First-principles data

We ran PET-MAD-S 1.6 (machine-learned potential) on Au2ZnSiS2Te2 (C2) and found that its G$_{VRH}$ is 17.22 GPa, its Hill-averaged Young's modulus is 45.09 GPa, its polycrystalline Poisson's ratio ν (Hill average) is 0.309, its v$_{L}$ (polycrystal) is 3.031 km/s, its transverse elastic wave velocity in the polycrystal is 1.592 km/s and its Debye temperature (elastic) is 182.2 K.

We ran PET-OMat-S (machine-learned potential) on Pt$_{2}$CuAl$_{4}$ (C2/m) and found that its G$_{VRH}$ is 39.94 GPa, its Hill-averaged Young's modulus is 107.4 GPa, its polycrystalline Poisson's ratio ν (Hill average) is 0.345, its v$_{L}$ (polycrystal) is 4.331 km/s, its transverse elastic wave velocity in the polycrystal is 2.109 km/s and its Debye temperature (elastic) is 287.1 K.